Computed values

According to DFT-PBEsol, ordered Li$_{3}$SbSe$_{2.5}$S$_{0.5}$ [P1] has a conduction-band effective mass of 0.57 m_0. According to PW91, the (010) surface of CaZrCo4Si4 [C2/m] (7.6 Å film) has a WF of 3.97 eV. At the revPBE level, ordered Si$_{0.5}$Sn$_{0.5}$ [P3m1] shows a calculated largest gap near E$_{F}$ of 0.555 eV and a calculated E$_{LUMO}$ − E$_{HOMO}$ of 0.555 eV. According to rev-vdW-DF2, PbGeO2 [Pc] has a conduction-band effective mass of 0.59 m_0. According to DFT (LDA), the (001) surface of Ru2Al3 [I4/mmm] (21.4 Å film) has a WF of 3.45 eV. At the DFT-PBEsol level, a (11$\bar{2}$0)-oriented ZrVC$_{2}$ surface [R$\bar{3}$m] (7.8 Å thick) shows a WF of 3.67 eV. At the DFT-PBE level, a (10$\bar{1}$0)-oriented In$_{2}$Bi surface [P6$_{3}$/mmc] (9.5 Å thick) shows an average nearest-neighbor distance ⟨d$_{NN}$⟩ of 3.133 Å, a separation of the film's two opposite outermost atomic planes of 7.868 Å and a shortest nearest-neighbor distance of 2.960 Å. According to DFT-PBEsol, a (101)-oriented RuNiSi$_{4}$ surface [P4/mmm] (6.4 Å thick) has a N(E) within ~0.2 eV of E$_{F}$ of 0.421 states/eV per atom.